Simulation summary

Re$_{3}$TlSe$_{4}$Cl$_{2}$ (P$\bar{1}$) was studied in r2SCAN+rVV10, where its electron effective mass m* equals 1.40 mₑ.
Within DFT (r2SCAN), Ga$_{2}$RuTi$_{2}$ (P4/mbm) is found to have a C$_{11}$ of 282 GPa, a C$_{12}$ of 137 GPa, a C$_{13}$ of 108 GPa, a C$_{33}$ of 210 GPa, a C$_{44}$ of 132 GPa and a C$_{66}$ of 114 GPa.
Within DFT (r2SCAN), Ga$_{6}$YLa (P$\bar{6}$m2) is found to have a Re(ε) at 633 nm of -13 and an imaginary part of the dielectric function at 633 nm of 35.
Within r2SCAN+U, CrCmO4 (I4122) is found to have a m$_{n}$* parallel to the (001) plane of 3.5 mₑ and an electron effective mass along c of 2.4 mₑ.
Within DFT (r2SCAN), CaCuTiP$_{3}$O$_{12}$ (R3c) is found to have a bulk modulus of 132 GPa.
Within DFT (r2SCAN), UAcTlO$_{6}$ (P$\bar{3}$1c) is found to have a shortest U–O bond length of 2.10 angstrom, a shortest Tl–O bond length of 2.27 angstrom and a shortest Ac–O bond length of 2.54 angstrom.
Bi$_{2}$Pd$_{9}$Y (P4/mmm) was studied in DFT (r2SCAN), where its volume-normalized absorption cross section of a small nanosphere in water (400–700 nm) equals 13 μm²/μm³ and its volume-normalized absorption cross section of a small nanosphere in water (700–1350 nm) equals 4.1 μm²/μm³.
ZnRuHf$_{2}$ (P4/mmm) was studied in DFT (r2SCAN), where its reflectance at 450 nm equals 51 %, its reflectance at 550 nm equals 53 %, its reflectance at 633 nm equals 54 % and its reflectance at 650 nm equals 54 %.